Crystal	Symmetry	System	Functional	Remark	Result
Hf2Si2O5N2 glass	-	reaction Hf-O + NH3 → Hf-NH2 + H-O of one molecule with one Hf-O bond, attack at the Hf of one HfO6 unit, 1.96 Å bond picked for low final-state energy, leaving O shared by 2 Hf with a bridging angle of 147°	r2SCAN+rVV10	this method missed its lab check on reaction energies; a learned potential made the glass; other bonds change too; the search is unsure in glasses with a metal; the attacked bond doesn't fully break	free energy of reaction (each gas at 1 bar, 25 °C) -1.09 eV; free energy of reaction (each gas at 1 bar, 400 °C) -0.44 eV; free energy of reaction (each gas at 1 bar, 900 °C) 0.37 eV
gaseous Sr(OH)2	-	name: dihydroxostrontium	binary-encounter-Bethe (BEB) theory on Hartree-Fock orbitals with an ωB97M-V threshold	this method missed its lab check	peak total electron-impact ionization cross section 7.81 Å²
aqueous conversion of [WO(C7H4O3)(OH)2(H2O)] (distorted octahedral, singlet, ligand bound by 1 carboxyl O and 1 phenolic O) to [WO2(C7H5O3)(OH)(H2O)] (octahedral, singlet, ligand bound by 1 carboxyl O and 1 phenolic O, protonated at carboxyl O)	-	balanced by liquid water; ligand, in any protonation state: salicylate	r2SCAN-D4/SMD//B3LYP-D4 with no outer waters	not checked against measurements	standard Gibbs energy change at 25 °C -4.9 kJ/mol
SiO2(101) (α-cristobalite, 4.9 single silanols/nm²)	-	reaction O-In(acac)2* + H2O → O-In(OH)(acac)* + Hacac (co-reactant's ligand exchange; following O-H* + In(acac)3 → O-In(acac)2* + Hacac; the grafted In is bonded to one O and one OH of the surface), periodic cell with a 1.63 nm² cross section	r2SCAN+rVV10	this method missed its lab check on barriers; a higher saddle may lie on the way; a lower path may exist	activation barrier (from the adsorbed state) 1.05 eV; transition-state energy (relative to the separated reactants) 0.10 eV; reverse barrier (from the adsorbed products) 0.02 eV
NiCl2* → NiCl* + Cl* step on Ni-terminated δ-Ni2Si(100), indexed with b < a < c, at an Si precoverage of 13.4 nm⁻²	-	simulation cell of 1.05 nm² in the surface plane	optB88-vdW//rev-vdW-DF2	the same calculation in rev-vdW-DF2 missed its lab check on clean surfaces' barriers; the surface itself rearranges; the saddle is mainly another motion than the bond's breaking	reverse activation barrier from the separately adsorbed products 0.74 eV
4H-SiC	P63mc, no. 186	Be–S complex (Be_Si–S_C), lowest formation energy configuration for each q	HSE	not checked against measurements	transition level above valence band (+1/0) 0.09 eV; pressure coefficient of the transition level's height above the valence band (+1/0) -4 meV/GPa; pressure coefficient of the transition level's depth below the conduction band (+1/0) 6 meV/GPa
first transition state in the aqueous oxidation of the Ge-Si bond of GeH(SiH3)(OH)-SiH3 (a cluster model of SiGe) by peracetic acid with HF	-	3 further explicit waters, etchant at 1 mol/L, its parts already together, multistep oxidation; at this point: Si-O forms and 3 H transfers	ωB97M-V/SMD//B3LYP-D4	-	Ge-Si Wiberg bond order (bond to the leaving group) 0.92; intrinsic atomic orbital charge on the central Ge 0.41 e; intrinsic atomic orbital charge on the leaving Si 0.54 e
HfO2:Y (monoclinic P21/c, Y = 12.5% of cations, compensating V_O = 3.12% of O sites, adjacent cation planes ⊥ polar-phase b filled sequentially with Y)	-	no applied stress or strain, modeled with a Hf28Y4O62 cell	r2SCAN+rVV10	not checked against measurements	Hill bulk modulus 180 GPa; Hill shear modulus 91 GPa